DFT results

When the reaction WCl5 → WCl4* + Cl* on amorphous HfO2 with 6.7 OH/nm² (supercell area 1.19 nm², p_gas = 10 Pa) is calculated with transition-state theory on rev-vdW-DF2//r2SCAN+rVV10 (remark: this method missed its lab check on sticking probabilities; a higher saddle may lie on the way; includes a rearrangement of the surface; one patch of a glass that a learned potential made; other bonds change too), the Arrhenius activation energy of the reaction from the adsorbed state (250 °C) is 0.32 eV, the log10 of the rate constant of the reaction from the adsorbed state in s⁻¹ (250 °C) is 8.8 and the log10 of the forward rate per site in s⁻¹, ignoring the reverse reaction (250 °C) is 4.1.

When the reaction [C6H5S]* + MoCl5 → Cl* + [C6H5S]MoCl4 at a full inhibitor layer of benzenethiol (bound by PhSH + OH* → C6H5S* + H2O; 2.7 per nm²), less one molecule per cell, on amorphous Al2O3 with 7.2 OH/nm² (supercell area 1.11 nm², p_gas = 10 Pa) is calculated with transition-state theory on optB88-vdW//r2SCAN+rVV10 (remark: not checked against measurements; an unconfirmed saddle; one patch of a glass that a learned potential made; the slab has a lower form; with estimated vibrations), the Arrhenius activation energy of the reaction from the adsorbed state (400 °C) is 0.68 eV, the log10 of the rate constant of the reaction from the adsorbed state in s⁻¹ (400 °C) is 8.1, the log10 of the reverse rate constant in s⁻¹ (400 °C) is 9.4 and the log10 of the reaction probability per collision (400 °C) is 0.0.

When the reaction Mo(CO)6 → Mo(CO)6* (between the inhibitors) at a full inhibitor layer of bis(dimethylamino)dimethylsilane (bound by SiMe2(NMe2)2 → SiC4H12N* + C2H6N*; 1.3 per nm²) on W(110) (clean surface) (supercell area 1.48 nm², p_gas = 10 Pa) is calculated with transition-state theory on r2SCAN+rVV10 (remark: not checked against measurements; from a constrained structure, not a true saddle; the inhibitors move aside, over an unknown barrier; the top may be a constrained point on the way into the layer; with estimated vibrations), the Arrhenius activation energy of the reaction from the adsorbed state (250 °C) is 0.10 eV, the log10 of the prefactor of the reaction from the adsorbed state in s⁻¹ (250 °C) is 10.4, the log10 of the rate constant of the reaction from the adsorbed state in s⁻¹ (250 °C) is 9.5, the log10 of the reverse rate constant in s⁻¹ (250 °C) is -16.4 and the log10 of the reaction probability per collision (250 °C) is -3.7.

When the reaction HfCp(OMe)3 → C8H13HfO3* + H* (by C-H scission; HfCp(OMe)3 = (cyclopentadienyl)trimethoxohafnium) at a full inhibitor layer of butanethiol (bound by BuSH → C4H9S* + ½ H2; 5.7 per nm²), less one molecule per cell, on bare Ru(0001) (1.57 nm² cell, gas at 10 Pa) is calculated with transition-state theory on rev-vdW-DF2//r2SCAN+rVV10 (remark: not checked against measurements; an unconfirmed saddle; with estimated vibrations), the Arrhenius activation energy of the reaction from the adsorbed state (250 °C) is 1.37 eV, the log10 of the rate constant of the reaction from the adsorbed state in s⁻¹ (250 °C) is -4.8, the log10 of the reverse rate constant in s⁻¹ (250 °C) is 6.4 and the log10 of the reaction probability per collision (250 °C) is -19.0.